DFT results

Rb3NbS4 (space group Pnma) was studied in r²SCAN+rVV10 shifted to the HSE06 gap, where its direct absorption onset at α = 1 μm⁻¹ equals 3.59 eV, its calculated absorption onset relative to the band gap equals 0.17 eV, its direct absorption onset at α = 10 μm⁻¹ equals 3.72 eV, its α_direct at λ = 589 nm equals 0.00 per μm and its ideal solar cell efficiency η (thickness L = 0.5 μm, direct absorption) equals 0.9 %. Within r²SCAN shifted to the HSE06 gap, hollandite titanium dioxide (space group I4/m, no. 87) is found to have a direct absorption onset at α = 1 μm⁻¹ of 4.41 eV, a calculated absorption onset relative to the band gap of 0.20 eV, a direct absorption onset at α = 10 μm⁻¹ of 4.58 eV, an α_direct at λ = 589 nm of 0.00 per μm and an ideal solar cell efficiency η (thickness L = 0.5 μm, direct absorption) of 0.0 %. Within r²SCAN shifted to the HSE06 gap + SOC, Cs2MgI3Br (space group Immm, no. 71) is found to have a direct absorption onset at α = 1 μm⁻¹ of 3.83 eV, a calculated absorption onset relative to the band gap of 0.08 eV, a direct absorption onset at α = 10 μm⁻¹ of 5.26 eV, an α_direct at λ = 589 nm of 0.00 per μm and an ideal solar cell efficiency η (thickness L = 0.5 μm, direct absorption) of 0.2 %. Within r²SCAN+rVV10 shifted to the HSE06 gap, C12H18N4Se2 (space group C2/c) is found to have a direct absorption onset at α = 1 μm⁻¹ of 4.19 eV, a calculated absorption onset relative to the band gap of 0.26 eV, a direct absorption onset at α = 10 μm⁻¹ of 4.23 eV, an α_direct at λ = 589 nm of 0.00 per μm and an ideal solar cell efficiency η (thickness L = 0.5 μm, direct absorption) of 0.0 %. Within r²SCAN shifted to the HSE06 gap, InSb3(PO4)6 (space group Pc, no. 7) is found to have a direct absorption onset at α = 1 μm⁻¹ of 5.52 eV, a calculated absorption onset relative to the band gap of 0.61 eV, a direct absorption onset at α = 10 μm⁻¹ of 6.18 eV, an α_direct at λ = 589 nm of 0.00 per μm and an ideal solar cell efficiency η (thickness L = 0.5 μm, direct absorption) of 0.0 %. Within r²SCAN+rVV10 shifted to the HSE06 gap, Tl2CdSnCl6 (space group R-3) is found to have a direct absorption onset at α = 1 μm⁻¹ of 3.66 eV, a calculated absorption onset relative to the band gap of 0.55 eV, a direct absorption onset at α = 10 μm⁻¹ of 3.67 eV, an α_direct at λ = 589 nm of 0.00 per μm and an ideal solar cell efficiency η (thickness L = 0.5 μm, direct absorption) of 0.6 %. Within r²SCAN+U shifted to the HSE06 gap, LiCaUF8 (space group I-4, no. 82) is found to have a direct absorption onset at α = 1 μm⁻¹ of 3.58 eV, a calculated absorption onset relative to the band gap of 0.10 eV, a direct absorption onset at α = 10 μm⁻¹ of 5.55 eV, an α_direct at λ = 589 nm of 0.00 per μm and an ideal solar cell efficiency η (thickness L = 0.5 μm, direct absorption) of 0.2 %. NaLi3ZnTeO6 (space group C2) was studied in r²SCAN shifted to the HSE06 gap, where its direct absorption onset at α = 1 μm⁻¹ equals 5.47 eV, its calculated absorption onset relative to the band gap equals 0.81 eV, its direct absorption onset at α = 10 μm⁻¹ equals 5.94 eV, its α_direct at λ = 589 nm equals 0.00 per μm and its ideal solar cell efficiency η (thickness L = 0.5 μm, direct absorption) equals 0.0 %. Within r²SCAN+rVV10 shifted to the HSE06 gap, Cs5PS4Cl2 (space group Amm2, no. 38) is found to have a direct absorption onset at α = 1 μm⁻¹ of 4.34 eV, a calculated absorption onset relative to the band gap of 0.52 eV, a direct absorption onset at α = 10 μm⁻¹ of 5.05 eV, an α_direct at λ = 589 nm of 0.00 per μm and an ideal solar cell efficiency η (thickness L = 0.5 μm, direct absorption) of 0.0 %. SrMgSn2Cl8 (space group P2/m, no. 10) was studied in r²SCAN+rVV10 shifted to the HSE06 gap, where its direct absorption onset at α = 1 μm⁻¹ equals 4.19 eV, its calculated absorption onset relative to the band gap equals 0.37 eV, its direct absorption onset at α = 10 μm⁻¹ equals 4.38 eV, its α_direct at λ = 589 nm equals 0.00 per μm and its ideal solar cell efficiency η (thickness L = 0.5 μm, direct absorption) equals 0.0 %. Within r²SCAN shifted to the HSE06 gap, beta-germanium nitride is found to have a direct absorption onset at α = 1 μm⁻¹ of 4.06 eV, a calculated absorption onset relative to the band gap of 0.36 eV, a direct absorption onset at α = 10 μm⁻¹ of 5.30 eV, an α_direct at λ = 589 nm of 0.00 per μm and an ideal solar cell efficiency η (thickness L = 0.5 μm, direct absorption) of 0.0 %. Within r²SCAN shifted to the HSE06 gap, Li2YPuF8 (space group I-4, no. 82) is found to have a direct absorption onset at α = 1 μm⁻¹ of 4.25 eV, a calculated absorption onset relative to the band gap of 0.54 eV, a direct absorption onset at α = 10 μm⁻¹ of 7.73 eV, an α_direct at λ = 589 nm of 0.00 per μm and an ideal solar cell efficiency η (thickness L = 0.5 μm, direct absorption) of 0.1 %. Within r²SCAN+rVV10 shifted to the HSE06 gap, C11H16Cl2N2OPd (space group C2, no. 5) is found to have a direct absorption onset at α = 1 μm⁻¹ of 4.43 eV, a calculated absorption onset relative to the band gap of 0.45 eV, a direct absorption onset at α = 10 μm⁻¹ of 5.01 eV, an α_direct at λ = 589 nm of 0.00 per μm and an ideal solar cell efficiency η (thickness L = 0.5 μm, direct absorption) of 0.0 %. Within r²SCAN shifted to the HSE06 gap + SOC, Bi(SeO3)Cl (space group P2_12_12_1, no. 19) is found to have a direct absorption onset at α = 1 μm⁻¹ of 4.17 eV, a calculated absorption onset relative to the band gap of 0.08 eV, a direct absorption onset at α = 10 μm⁻¹ of 4.31 eV, an α_direct at λ = 589 nm of 0.00 per μm and an ideal solar cell efficiency η (thickness L = 0.5 μm, direct absorption) of 0.0 %. Within r²SCAN+rVV10 shifted to the HSE06 gap, Ga(NH3)2Cl3 (space group C2/m, no. 12) is found to have a direct absorption onset at α = 1 μm⁻¹ of 5.39 eV, a calculated absorption onset relative to the band gap of 0.55 eV, a direct absorption onset at α = 10 μm⁻¹ of 6.09 eV, an α_direct at λ = 589 nm of 0.00 per μm and an ideal solar cell efficiency η (thickness L = 0.5 μm, direct absorption) of 0.0 %. Within r²SCAN shifted to the HSE06 gap, BaCdOS (space group P6_3mc, no. 186) is found to have a direct absorption onset at α = 1 μm⁻¹ of 3.07 eV, a calculated absorption onset relative to the band gap of 0.04 eV, a direct absorption onset at α = 10 μm⁻¹ of 3.74 eV, an α_direct at λ = 589 nm of 0.00 per μm and an ideal solar cell efficiency η (thickness L = 0.5 μm, direct absorption) of 3.8 %. LaAu3F12 (space group R-3c, no. 167) was studied in r²SCAN shifted to the HSE06 gap, where its direct absorption onset at α = 1 μm⁻¹ equals 4.64 eV, its calculated absorption onset relative to the band gap equals 0.12 eV, its direct absorption onset at α = 10 μm⁻¹ equals 6.17 eV, its α_direct at λ = 589 nm equals 0.00 per μm and its ideal solar cell efficiency η (thickness L = 0.5 μm, direct absorption) equals 0.0 %. Within r²SCAN shifted to the HSE06 gap, LiMgBeH5 (space group C2/c, no. 15) is found to have a direct absorption onset at α = 1 μm⁻¹ of 5.90 eV, a calculated absorption onset relative to the band gap of 0.98 eV, a direct absorption onset at α = 10 μm⁻¹ of 6.55 eV, an α_direct at λ = 589 nm of 0.00 per μm and an ideal solar cell efficiency η (thickness L = 0.5 μm, direct absorption) of 0.0 %. AcTc2O8Br (space group C2/m, no. 12) was studied in r²SCAN shifted to the HSE06 gap, where its direct absorption onset at α = 1 μm⁻¹ equals 3.18 eV, its calculated absorption onset relative to the band gap equals 0.13 eV, its direct absorption onset at α = 10 μm⁻¹ equals 3.31 eV, its α_direct at λ = 589 nm equals 0.00 per μm and its ideal solar cell efficiency η (thickness L = 0.5 μm, direct absorption) equals 2.9 %. Within r²SCAN+rVV10 shifted to the HSE06 gap, C5H4O4 (space group Cmcm, no. 63) is found to have a direct absorption onset at α = 1 μm⁻¹ of 6.23 eV, a calculated absorption onset relative to the band gap of 0.03 eV, a direct absorption onset at α = 10 μm⁻¹ of 7.15 eV, an α_direct at λ = 589 nm of 0.00 per μm and an ideal solar cell efficiency η (thickness L = 0.5 μm, direct absorption) of 0.0 %. Within r²SCAN shifted to the HSE06 gap, TlGdBeF6 (space group P2_1/m, no. 11) is found to have a direct absorption onset at α = 1 μm⁻¹ of 7.00 eV, a calculated absorption onset relative to the band gap of 0.26 eV, a direct absorption onset at α = 10 μm⁻¹ of 7.61 eV, an α_direct at λ = 589 nm of 0.00 per μm and an ideal solar cell efficiency η (thickness L = 0.5 μm, direct absorption) of 0.0 %. Cs3Mg2Cl7 (space group I4/mmm, no. 139) was studied in r²SCAN+rVV10 shifted to the HSE06 gap, where its direct absorption onset at α = 1 μm⁻¹ equals 6.26 eV, its calculated absorption onset relative to the band gap equals 0.20 eV, its direct absorption onset at α = 10 μm⁻¹ equals 7.19 eV, its α_direct at λ = 589 nm equals 0.00 per μm and its ideal solar cell efficiency η (thickness L = 0.5 μm, direct absorption) equals 0.0 %. Within r²SCAN+rVV10 shifted to the HSE06 gap, C12H9ClN2O4 (space group P-1) is found to have a direct absorption onset at α = 1 μm⁻¹ of 3.53 eV, a calculated absorption onset relative to the band gap of 0.07 eV, a direct absorption onset at α = 10 μm⁻¹ of 3.68 eV, an α_direct at λ = 589 nm of 0.00 per μm and an ideal solar cell efficiency η (thickness L = 0.5 μm, direct absorption) of 1.1 %. Al4As2O9 (space group Pbam, no. 55) was studied in r²SCAN shifted to the HSE06 gap, where its direct absorption onset at α = 1 μm⁻¹ equals 5.66 eV, its calculated absorption onset relative to the band gap equals 0.44 eV, its direct absorption onset at α = 10 μm⁻¹ equals 6.12 eV, its α_direct at λ = 589 nm equals 0.00 per μm and its ideal solar cell efficiency η (thickness L = 0.5 μm, direct absorption) equals 0.0 %.